Relaxed structures from a DFT study of these cases:
- a Ge dangling bond (backed by three Ge) with N in place of the Ge near the interface of GeO2 on Ge(001)
- a Ge dangling bond (backed by three Ge) near the interface of GeO2 on Ge(001)

They can include metastable forms and reference structures, such as a clean host or a free molecule. Learned potentials proposed many of the starting structures, and made any amorphous part.

A periodic cell (Ge123H5NO63, charge -2), relaxed in r2SCAN:
192
Lattice="11.3532 0 0 0 11.3532 0 0.4811 -0.3806 28.5721" pbc="T T T"
O 5.022 4.823 0.124
H 4.396 9.277 0.094
O 5.768 0.575 0.543
O 3.171 2.828 0.815
O 8.585 8.218 0.793
H 11.133 5.402 1.001
Ge 7.197 1.358 1.292
Ge 2.033 7.435 1.262
Ge 9.769 9.456 1.342
Ge 1.988 1.645 1.454
Ge 4.282 4.027 1.531
Ge 10.177 4.338 1.545
Ge 3.869 9.152 1.511
Ge 7.461 7.109 1.688
Ge 0.201 8.369 2.672
Ge 3.068 11.17 2.714
Ge 8.586 11.177 2.656
Ge 0.18 2.729 2.764
Ge 5.91 2.768 2.841
Ge 2.927 5.626 2.753
Ge 5.736 8.344 2.881
Ge 8.744 5.577 3.042
Ge 10.062 1.243 4.104
Ge 4.485 1.242 4.185
Ge 1.545 4.177 4.212
Ge 7.182 9.845 4.199
Ge 1.528 9.865 4.16
Ge 7.258 4.144 4.334
Ge 4.393 6.886 4.293
Ge 10.216 7.025 4.292
Ge 3.008 2.698 5.545
Ge 8.702 2.663 5.628
Ge 2.955 8.4 5.603
Ge 8.664 8.431 5.586
Ge 0.102 11.226 5.605
Ge 5.801 5.512 5.734
Ge 0.195 5.556 5.713
Ge 5.839 11.232 5.686
Ge 1.555 1.304 6.992
Ge 7.258 6.995 7.039
Ge 7.276 1.282 7.09
Ge 4.376 4.066 7.092
Ge 10.095 4.112 7.07
Ge 1.601 6.982 7.106
Ge 4.385 9.796 7.058
Ge 10.052 9.815 7.066
Ge 2.939 11.223 8.438
Ge 0.166 2.692 8.478
Ge 5.828 2.681 8.493
Ge 3.002 5.535 8.511
Ge 8.649 5.548 8.451
Ge 5.818 8.374 8.476
Ge 11.483 8.384 8.474
Ge 8.669 11.22 8.524
Ge 4.375 1.257 9.88
Ge 10.109 1.281 9.931
Ge 1.572 4.106 9.926
Ge 7.235 4.142 9.884
Ge 4.428 6.946 9.935
Ge 10.063 6.953 9.897
Ge 1.537 9.804 9.896
Ge 7.222 9.793 9.926
Ge 2.997 2.672 11.345
Ge 8.68 2.749 11.277
Ge 11.481 5.53 11.311
Ge 2.99 8.404 11.292
Ge 8.639 8.355 11.342
Ge 5.753 11.191 11.319
Ge 5.815 5.492 11.358
Ge 11.49 11.181 11.368
Ge 7.179 1.351 12.609
Ge 1.562 6.971 12.68
Ge 1.623 1.205 12.777
Ge 4.409 4.064 12.82
Ge 10.089 4.12 12.766
Ge 7.219 6.931 12.77
Ge 4.348 9.791 12.814
Ge 10.036 9.77 12.802
Ge 8.476 -0.089 14.037
Ge 11.555 2.646 14.103
Ge 2.926 5.535 14.12
Ge 5.817 2.571 14.24
Ge 8.675 5.56 14.182
Ge 5.759 8.336 14.185
Ge 11.541 8.327 14.18
Ge 3.032 -0.13 14.351
Ge 10.04 1.208 15.388
Ge 1.637 4.028 15.542
Ge 7.258 4.09 15.545
Ge 10.123 6.938 15.623
Ge 4.26 6.965 15.619
Ge 7.026 9.914 15.567
Ge 1.538 9.75 15.733
Ge 4.724 0.942 15.916
Ge 9.064 8.972 16.576
Ge 10.861 10.733 16.746
N 5.737 10.768 16.668
Ge 8.934 2.831 16.804
Ge 5.677 5.416 16.848
Ge 11.342 5.204 16.911
Ge 3.464 2.951 16.953
Ge 3.021 8.438 17.249
O 10.082 4.039 17.374
O 4.547 4.248 17.597
O 6.562 6.42 18.046
Ge 4.891 9.851 18.091
O 8.425 2.092 18.35
H 0.575 5.603 18.256
O 8.483 8.845 18.258
O 10.8 0.14 18.379
O 2.484 2.557 18.398
O 2.251 7.513 18.644
O 4.289 -0.117 19.033
O 10.8 7.529 19.35
O 5.759 8.865 19.328
O 6.825 3.954 19.546
Ge 6.479 7.28 19.569
Ge 9.299 8.388 19.715
O 1.193 9.809 19.746
Ge 8.299 3.014 19.814
Ge 1.073 8.063 19.82
Ge 11.115 10.809 19.939
Ge 2.657 2.952 20.077
O 9.726 3.963 20.144
O 3.898 4.143 20.342
O 8.031 7.426 20.429
O 1.221 3.753 20.636
Ge 5.563 4.495 20.65
O 9.811 9.818 20.603
Ge 4.132 0.234 20.729
O 5.613 6.241 20.721
O 11.477 0.792 20.972
O 2.929 1.469 20.965
O 8.099 1.998 21.224
O 5.672 0.795 21.326
Ge 10.993 3.899 21.336
O 1.308 7.626 21.502
O 3.689 10.159 21.631
Ge 6.596 2.036 22.121
O 10.89 5.465 22.064
O 5.956 3.671 22.161
O 5.788 8.421 22.533
O 10.694 2.782 22.644
Ge 11.245 1.128 22.666
Ge 0.454 6.75 22.764
Ge 4.483 9.504 23.033
O 10.08 0.009 23.269
O 3.435 2.832 23.575
O 10.487 7.582 23.621
O 1.322 0.982 23.666
O 7.744 6.43 23.686
O 6.925 1.624 23.771
Ge 6.162 7.197 23.752
H 3.897 3.608 23.914
O 4.704 6.175 23.907
O 1.736 6.252 23.855
O 3.257 8.649 23.945
O 5.011 10.845 24.03
Ge 3.213 6.982 24.483
Ge 6.514 0.146 24.6
Ge 2.139 2.234 24.576
Ge 9.274 6.731 24.595
O 7.888 10.416 24.56
Ge 9.48 -0.231 24.899
O 1.023 3.537 24.878
O 10.065 5.238 25.062
O 6.052 8.239 25.167
O 10.375 9.82 25.618
H 9.44 1.031 25.733
O 2.849 1.517 26.004
Ge 11.257 4.311 25.96
O 8.748 7.611 26.028
O 3.103 6.792 26.217
O 6.345 0.669 26.26
O 1.637 10.258 26.413
Ge 7.106 8.005 26.532
O 10.39 3.02 26.782
O 0.459 7.754 26.804
Ge 11.502 9.465 26.878
Ge 2.652 0.154 27.067
O 0.882 5.135 27.156
O 6.4 6.61 27.296
Ge 1.748 6.671 27.373
O 4.173 10.707 27.421
O 6.94 9.47 27.472
Ge 5.912 10.915 27.533
O 8.128 4.365 27.644
Ge 9.36 3.23 28.21
O 10.855 9.892 28.448
O 1.799 0.656 28.503
O 8.59 1.655 28.488
Ge 6.963 5.414 28.462

A periodic cell (Ge123H5NO63, charge -1, net moment 1 μB), relaxed in r2SCAN:
192
Lattice="11.3532 0 0 0 11.3532 0 0.4811 -0.3806 28.5721" pbc="T T T"
O 5.014 4.822 0.119
H 4.38 9.273 0.085
O 5.77 0.582 0.545
O 3.164 2.819 0.822
O 8.575 8.217 0.796
H 11.142 5.406 1.013
Ge 7.199 1.358 1.293
Ge 2.032 7.436 1.275
Ge 9.757 9.459 1.335
Ge 1.974 1.638 1.443
Ge 4.28 4.02 1.524
Ge 10.179 4.343 1.544
Ge 3.868 9.155 1.504
Ge 7.451 7.101 1.678
Ge 0.192 8.373 2.669
Ge 3.051 11.164 2.715
Ge 8.58 11.174 2.658
Ge 0.174 2.725 2.763
Ge 5.909 2.765 2.838
Ge 2.929 5.621 2.751
Ge 5.729 8.335 2.881
Ge 8.738 5.575 3.04
Ge 10.057 1.24 4.102
Ge 4.482 1.234 4.178
Ge 1.542 4.174 4.207
Ge 7.174 9.84 4.197
Ge 1.519 9.858 4.162
Ge 7.254 4.141 4.331
Ge 4.385 6.882 4.294
Ge 10.211 7.022 4.288
Ge 3.007 2.695 5.547
Ge 8.695 2.659 5.626
Ge 2.948 8.394 5.603
Ge 8.662 8.429 5.588
Ge 0.095 11.224 5.604
Ge 5.798 5.509 5.73
Ge 0.188 5.551 5.71
Ge 5.832 11.226 5.689
Ge 1.553 1.298 6.989
Ge 7.254 6.99 7.035
Ge 7.272 1.277 7.089
Ge 4.38 4.063 7.09
Ge 10.089 4.105 7.066
Ge 1.595 6.974 7.103
Ge 4.377 9.787 7.059
Ge 10.05 9.813 7.067
Ge 8.645 5.543 8.447
Ge 2.936 11.218 8.44
Ge 0.164 2.686 8.473
Ge 5.826 2.674 8.495
Ge 2.997 5.525 8.508
Ge 5.817 8.367 8.477
Ge 11.477 8.376 8.474
Ge 8.662 11.214 8.525
Ge 4.371 1.252 9.879
Ge 10.109 1.275 9.926
Ge 1.568 4.098 9.922
Ge 7.237 4.137 9.883
Ge 4.427 6.933 9.931
Ge 10.055 6.946 9.893
Ge 1.534 9.795 9.894
Ge 7.217 9.787 9.925
Ge 2.995 2.666 11.342
Ge 8.682 2.742 11.276
Ge 11.476 5.522 11.302
Ge 2.985 8.388 11.289
Ge 8.634 8.351 11.338
Ge 5.746 11.183 11.317
Ge 5.818 5.486 11.364
Ge 11.488 11.174 11.366
Ge 7.18 1.342 12.599
Ge 1.557 6.957 12.675
Ge 1.618 1.203 12.771
Ge 4.405 4.054 12.821
Ge 10.092 4.116 12.762
Ge 7.219 6.931 12.772
Ge 4.344 9.776 12.805
Ge 10.033 9.762 12.798
Ge 8.479 -0.088 14.031
Ge 11.552 2.638 14.106
Ge 2.928 5.531 14.121
Ge 5.835 2.567 14.236
Ge 8.676 5.554 14.178
Ge 5.752 8.329 14.189
Ge 11.538 8.319 14.173
Ge 3.011 -0.157 14.339
Ge 10.034 1.208 15.391
Ge 1.643 4.018 15.538
Ge 7.265 4.088 15.549
Ge 10.12 6.936 15.619
Ge 4.253 6.961 15.627
Ge 7.016 9.925 15.553
Ge 1.525 9.739 15.734
Ge 4.697 0.938 15.872
Ge 9.053 8.97 16.584
N 5.71 10.788 16.638
Ge 10.852 10.729 16.742
Ge 8.94 2.836 16.813
Ge 5.674 5.406 16.843
Ge 11.354 5.209 16.915
Ge 3.451 2.926 16.959
Ge 3.016 8.442 17.251
O 10.097 4.042 17.364
O 4.559 4.208 17.568
O 6.556 6.423 18.029
Ge 4.879 9.873 18.083
H 0.591 5.611 18.256
O 8.483 8.841 18.261
O 10.787 0.127 18.373
O 8.431 2.106 18.358
O 2.478 2.538 18.4
O 2.251 7.522 18.644
O 4.293 -0.097 19.028
O 5.768 8.877 19.289
O 10.803 7.531 19.351
O 6.834 3.976 19.546
Ge 6.472 7.286 19.554
Ge 9.299 8.383 19.722
O 1.19 9.815 19.743
Ge 8.305 3.034 19.823
Ge 1.073 8.069 19.829
Ge 11.109 10.81 19.941
Ge 2.657 2.949 20.081
O 9.736 3.979 20.141
O 3.906 4.136 20.312
O 8.021 7.423 20.421
O 1.223 3.761 20.621
Ge 5.563 4.505 20.645
O 9.808 9.815 20.605
Ge 4.14 0.244 20.731
O 5.591 6.254 20.697
O 11.468 0.8 20.964
O 2.924 1.466 20.968
O 8.103 2.021 21.232
O 5.679 0.82 21.312
Ge 11.001 3.909 21.336
O 1.314 7.633 21.509
O 3.713 10.155 21.617
Ge 6.597 2.054 22.124
O 10.906 5.473 22.071
O 5.952 3.689 22.159
O 5.798 8.415 22.537
O 10.705 2.791 22.643
Ge 11.246 1.134 22.662
Ge 0.462 6.759 22.776
Ge 4.497 9.507 23.031
O 10.082 0.014 23.266
O 3.44 2.835 23.574
O 10.491 7.587 23.63
O 1.323 0.988 23.662
O 7.751 6.432 23.708
O 6.928 1.636 23.772
Ge 6.17 7.203 23.769
H 3.905 3.606 23.919
O 4.709 6.186 23.933
O 1.74 6.272 23.877
O 3.267 8.664 23.948
O 5.026 10.855 24.017
Ge 3.22 7.002 24.498
Ge 6.525 0.154 24.598
Ge 2.143 2.234 24.573
Ge 9.283 6.739 24.612
O 7.899 10.424 24.569
Ge 9.495 -0.229 24.9
O 1.039 3.545 24.892
O 10.086 5.255 25.09
O 6.063 8.257 25.176
O 10.395 9.818 25.611
H 9.465 1.03 25.739
O 2.853 1.505 25.996
Ge 11.279 4.322 25.976
O 8.757 7.621 26.045
O 3.107 6.833 26.239
O 6.349 0.673 26.26
O 1.653 10.229 26.431
Ge 7.113 8.013 26.54
O 10.41 3.03 26.797
O 11.799 7.751 26.872
Ge 11.5 9.468 26.89
Ge 2.657 0.146 27.062
O 0.915 5.136 27.176
O 6.401 6.611 27.292
Ge 1.759 6.682 27.39
O 4.178 10.711 27.437
O 6.937 9.47 27.494
Ge 5.918 10.922 27.532
O 8.126 4.357 27.646
Ge 9.364 3.231 28.211
O 10.832 9.912 28.449
O 1.792 0.653 28.493
O 8.603 1.654 28.5
Ge 6.956 5.409 28.451

A periodic cell (Ge123H5NO63), relaxed in r2SCAN:
192
Lattice="11.3532 0 0 0 11.3532 0 0.4811 -0.3806 28.5721" pbc="T T T"
O 5.001 4.826 0.12
H 4.369 9.281 0.088
O 5.762 0.591 0.545
O 3.151 2.819 0.83
O 8.56 8.221 0.8
H 11.14 5.412 1.021
Ge 7.19 1.361 1.293
Ge 2.024 7.442 1.278
Ge 9.743 9.464 1.332
Ge 1.958 1.637 1.439
Ge 4.269 4.02 1.523
Ge 10.173 4.35 1.542
Ge 3.859 9.162 1.506
Ge 7.436 7.101 1.671
Ge 2.92 5.623 2.749
Ge 0.179 8.378 2.667
Ge 3.034 11.165 2.719
Ge 8.567 11.176 2.658
Ge 0.163 2.728 2.764
Ge 5.9 2.766 2.838
Ge 5.717 8.334 2.884
Ge 8.726 5.578 3.037
Ge 10.045 1.241 4.099
Ge 4.472 1.233 4.176
Ge 1.533 4.176 4.206
Ge 7.163 9.841 4.197
Ge 1.505 9.857 4.164
Ge 7.245 4.143 4.328
Ge 4.372 6.882 4.294
Ge 10.2 7.024 4.285
Ge 2.999 2.696 5.552
Ge 8.684 2.66 5.624
Ge 2.936 8.394 5.603
Ge 8.654 8.43 5.591
Ge 11.437 11.226 5.604
Ge 5.789 5.511 5.726
Ge 0.176 5.551 5.709
Ge 5.82 11.225 5.696
Ge 1.543 1.297 6.988
Ge 7.243 6.991 7.032
Ge 7.263 1.279 7.09
Ge 4.376 4.066 7.089
Ge 10.077 4.103 7.064
Ge 1.583 6.972 7.1
Ge 4.363 9.782 7.062
Ge 10.042 9.816 7.068
Ge 8.635 5.545 8.443
Ge 2.927 11.219 8.442
Ge 0.156 2.687 8.47
Ge 5.817 2.674 8.499
Ge 2.987 5.522 8.506
Ge 5.808 8.366 8.479
Ge 11.465 8.375 8.473
Ge 8.649 11.213 8.526
Ge 4.361 1.252 9.878
Ge 10.103 1.274 9.922
Ge 1.558 4.097 9.918
Ge 7.233 4.141 9.884
Ge 4.419 6.925 9.93
Ge 10.041 6.946 9.889
Ge 1.524 9.792 9.893
Ge 7.204 9.787 9.923
Ge 2.986 2.667 11.339
Ge 8.68 2.744 11.274
Ge 11.466 5.522 11.294
Ge 2.972 8.378 11.288
Ge 8.623 8.353 11.332
Ge 5.733 11.182 11.315
Ge 5.815 5.486 11.372
Ge 11.479 11.174 11.368
Ge 7.173 1.342 12.586
Ge 1.543 6.95 12.673
Ge 1.607 1.21 12.767
Ge 4.393 4.051 12.822
Ge 10.089 4.121 12.76
Ge 7.213 6.939 12.775
Ge 4.332 9.769 12.796
Ge 10.02 9.76 12.793
Ge 8.477 -0.074 14.021
Ge 11.542 2.64 14.111
Ge 2.922 5.533 14.123
Ge 5.848 2.575 14.231
Ge 8.67 5.557 14.176
Ge 5.733 8.327 14.192
Ge 11.527 8.321 14.167
Ge 2.98 -0.178 14.326
Ge 10.02 1.217 15.395
Ge 1.646 4.014 15.537
Ge 6.998 9.946 15.527
Ge 7.264 4.095 15.553
Ge 10.11 6.944 15.616
Ge 4.239 6.962 15.635
Ge 1.503 9.735 15.736
Ge 4.666 0.94 15.818
Ge 9.033 8.98 16.599
N 5.675 10.817 16.602
Ge 10.836 10.735 16.738
Ge 8.935 2.845 16.822
Ge 5.668 5.405 16.84
Ge 11.358 5.222 16.926
Ge 3.432 2.904 16.974
O 10.099 4.055 17.347
Ge 3.003 8.453 17.251
O 4.567 4.172 17.534
O 6.543 6.437 18.012
Ge 4.858 9.905 18.072
H 0.594 5.626 18.265
O 8.471 8.863 18.271
O 10.762 0.12 18.367
O 8.424 2.128 18.366
O 2.459 2.532 18.407
O 2.241 7.54 18.64
O 4.294 -0.063 19.016
O 5.769 8.899 19.247
O 10.794 7.548 19.336
O 6.85 4.02 19.549
Ge 6.458 7.303 19.539
Ge 9.29 8.393 19.73
O 1.181 9.828 19.729
Ge 8.309 3.062 19.833
Ge 1.062 8.084 19.83
Ge 11.099 10.819 19.942
Ge 2.656 2.954 20.09
O 9.758 3.988 20.125
O 3.921 4.131 20.268
O 8.005 7.43 20.411
O 1.234 3.787 20.625
Ge 5.563 4.527 20.642
O 9.803 9.821 20.613
Ge 4.149 0.262 20.729
O 5.56 6.278 20.67
O 11.457 0.815 20.954
O 2.919 1.47 20.971
O 8.105 2.059 21.246
O 5.686 0.859 21.286
Ge 11.008 3.926 21.339
O 1.303 7.649 21.506
O 3.738 10.158 21.593
Ge 6.593 2.082 22.13
O 10.903 5.491 22.067
O 5.943 3.717 22.159
O 5.804 8.419 22.535
O 10.71 2.805 22.64
Ge 11.244 1.145 22.659
Ge 0.457 6.774 22.782
Ge 4.505 9.515 23.021
O 10.081 0.025 23.261
O 3.436 2.846 23.575
O 10.487 7.6 23.635
O 1.323 0.997 23.654
O 7.751 6.441 23.717
O 6.915 1.658 23.776
Ge 6.171 7.215 23.776
H 3.903 3.614 23.926
O 4.707 6.201 23.942
O 1.74 6.29 23.879
O 3.267 8.68 23.935
O 5.028 10.872 23.995
Ge 3.219 7.022 24.498
Ge 6.522 0.169 24.594
Ge 2.14 2.242 24.573
Ge 9.282 6.751 24.621
O 7.898 10.442 24.566
Ge 9.496 -0.218 24.896
O 1.034 3.551 24.893
O 10.093 5.271 25.1
O 6.063 8.277 25.177
O 10.391 9.826 25.609
H 9.473 1.042 25.735
O 2.844 1.507 25.996
Ge 11.283 4.332 25.982
O 8.754 7.631 26.055
O 3.101 6.868 26.243
O 6.34 0.679 26.258
O 1.648 10.225 26.438
Ge 7.108 8.023 26.544
O 10.411 3.043 26.806
O 11.782 7.758 26.9
Ge 11.488 9.477 26.894
Ge 2.648 0.148 27.06
O 0.928 5.144 27.181
O 6.391 6.617 27.287
Ge 1.755 6.696 27.39
O 4.17 10.721 27.448
O 6.924 9.474 27.506
Ge 5.91 10.929 27.53
O 8.116 4.359 27.649
Ge 9.358 3.237 28.211
Ge 6.942 5.412 28.442
O 1.779 0.654 28.492
O 8.602 1.659 28.509
O 10.812 9.924 28.452

A periodic cell (Ge123H5NO63, charge +1, net moment 1 μB), relaxed in r2SCAN:
192
Lattice="11.3532 0 0 0 11.3532 0 0.4811 -0.3806 28.5721" pbc="T T T"
O 5.007 4.817 0.113
H 4.375 9.268 0.073
O 5.766 0.578 0.54
O 3.155 2.813 0.829
O 8.564 8.217 0.796
H 11.149 5.405 1.012
Ge 7.192 1.355 1.273
Ge 2.024 7.431 1.256
Ge 9.748 9.459 1.317
Ge 1.959 1.63 1.421
Ge 4.275 4.015 1.511
Ge 10.174 4.343 1.52
Ge 3.862 9.15 1.489
Ge 7.439 7.091 1.652
Ge 2.921 5.623 2.742
Ge 0.186 8.369 2.658
Ge 3.04 11.155 2.705
Ge 8.573 11.174 2.65
Ge 0.162 2.724 2.75
Ge 5.905 2.757 2.832
Ge 5.721 8.328 2.871
Ge 8.731 5.569 3.024
Ge 10.05 1.237 4.087
Ge 1.509 9.851 4.149
Ge 4.476 1.225 4.159
Ge 1.536 4.169 4.188
Ge 7.167 9.836 4.179
Ge 7.25 4.138 4.315
Ge 4.378 6.877 4.281
Ge 10.204 7.016 4.268
Ge 3.002 2.691 5.546
Ge 8.69 2.655 5.62
Ge 2.939 8.389 5.597
Ge 8.657 8.424 5.585
Ge 11.443 11.221 5.596
Ge 0.182 5.548 5.703
Ge 5.793 5.506 5.72
Ge 5.824 11.217 5.689
Ge 1.546 1.291 6.977
Ge 7.248 6.984 7.022
Ge 7.265 1.273 7.076
Ge 4.38 4.061 7.077
Ge 10.085 4.099 7.053
Ge 1.588 6.968 7.091
Ge 4.368 9.776 7.05
Ge 10.046 9.812 7.054
Ge 8.642 5.541 8.443
Ge 2.931 11.215 8.441
Ge 0.162 2.68 8.47
Ge 5.82 2.669 8.498
Ge 2.991 5.516 8.505
Ge 5.813 8.36 8.477
Ge 11.468 8.373 8.473
Ge 8.653 11.207 8.524
Ge 4.364 1.248 9.873
Ge 10.105 1.268 9.915
Ge 1.563 4.091 9.912
Ge 7.236 4.135 9.876
Ge 4.422 6.921 9.925
Ge 10.047 6.944 9.885
Ge 1.528 9.789 9.887
Ge 7.208 9.781 9.915
Ge 2.988 2.66 11.345
Ge 8.682 2.739 11.28
Ge 11.473 5.519 11.297
Ge 8.625 8.348 11.337
Ge 2.976 8.375 11.294
Ge 5.738 11.177 11.316
Ge 5.819 5.481 11.376
Ge 11.481 11.17 11.373
Ge 7.178 1.333 12.584
Ge 1.549 6.946 12.674
Ge 1.611 1.2 12.768
Ge 4.401 4.043 12.821
Ge 10.094 4.118 12.757
Ge 7.214 6.936 12.775
Ge 4.338 9.767 12.794
Ge 10.026 9.754 12.793
Ge 8.48 -0.079 14.032
Ge 11.546 2.64 14.118
Ge 2.929 5.527 14.132
Ge 5.854 2.565 14.239
Ge 8.675 5.553 14.183
Ge 5.736 8.323 14.202
Ge 11.53 8.313 14.175
Ge 2.983 -0.185 14.335
Ge 10.026 1.215 15.395
Ge 1.649 4.011 15.544
Ge 7.268 4.09 15.549
Ge 6.999 9.942 15.537
Ge 10.112 6.94 15.625
Ge 4.24 6.962 15.637
Ge 1.508 9.727 15.738
Ge 4.669 0.933 15.826
Ge 9.034 8.975 16.61
N 5.675 10.814 16.606
Ge 10.836 10.732 16.747
Ge 8.935 2.838 16.834
Ge 5.674 5.402 16.85
Ge 11.363 5.219 16.939
Ge 3.431 2.9 16.986
O 10.101 4.051 17.337
Ge 3.007 8.452 17.267
O 4.572 4.169 17.529
O 6.542 6.444 18.01
Ge 4.863 9.906 18.087
H 0.595 5.613 18.281
O 8.473 8.859 18.277
O 10.762 0.117 18.37
O 8.42 2.125 18.371
O 2.456 2.532 18.412
O 2.238 7.533 18.638
O 4.295 -0.06 19.017
O 5.776 8.898 19.25
O 10.796 7.544 19.332
Ge 6.462 7.299 19.547
O 6.86 4.028 19.551
Ge 9.294 8.387 19.737
O 1.183 9.824 19.719
Ge 8.312 3.062 19.842
Ge 1.061 8.081 19.835
Ge 11.103 10.816 19.948
Ge 2.657 2.952 20.099
O 9.772 3.974 20.115
O 3.931 4.12 20.256
O 8.009 7.422 20.414
O 1.241 3.794 20.63
Ge 5.567 4.524 20.645
O 9.808 9.816 20.617
Ge 4.149 0.262 20.734
O 5.554 6.276 20.667
O 11.459 0.816 20.954
O 2.913 1.464 20.972
O 5.686 0.865 21.28
O 8.107 2.059 21.252
Ge 11.012 3.925 21.341
O 1.303 7.649 21.509
O 3.741 10.152 21.585
Ge 6.593 2.082 22.134
O 10.898 5.493 22.058
O 5.946 3.718 22.163
O 5.803 8.412 22.527
O 10.715 2.805 22.642
Ge 11.245 1.143 22.66
Ge 0.455 6.771 22.782
Ge 4.505 9.508 23.016
O 10.081 0.021 23.255
O 3.445 2.835 23.56
O 10.485 7.598 23.634
O 1.324 0.991 23.654
O 7.75 6.434 23.71
O 6.914 1.655 23.778
Ge 6.17 7.207 23.768
H 3.914 3.603 23.912
O 4.707 6.193 23.935
O 1.736 6.285 23.878
O 3.266 8.674 23.93
O 5.026 10.867 23.988
Ge 3.22 7.015 24.489
Ge 6.519 0.163 24.589
Ge 2.151 2.236 24.562
Ge 9.28 6.743 24.614
O 7.895 10.435 24.563
Ge 9.492 -0.221 24.889
O 1.053 3.552 24.888
O 10.096 5.263 25.089
O 6.06 8.271 25.168
O 10.383 9.821 25.607
H 9.47 1.038 25.727
O 2.856 1.5 25.986
Ge 11.289 4.325 25.965
O 8.752 7.617 26.053
O 3.1 6.863 26.236
O 6.335 0.672 26.254
O 1.652 10.215 26.429
Ge 7.107 8.018 26.532
O 10.419 3.033 26.79
O 11.776 7.754 26.904
Ge 11.489 9.474 26.883
Ge 2.652 0.141 27.044
O 0.921 5.137 27.177
O 6.383 6.615 27.281
Ge 1.751 6.687 27.369
O 6.921 9.463 27.504
O 4.168 10.713 27.457
Ge 5.909 10.918 27.521
O 8.119 4.352 27.63
Ge 9.361 3.229 28.187
Ge 6.946 5.406 28.421
O 10.82 9.923 28.447
O 1.781 0.65 28.478
O 8.604 1.653 28.495
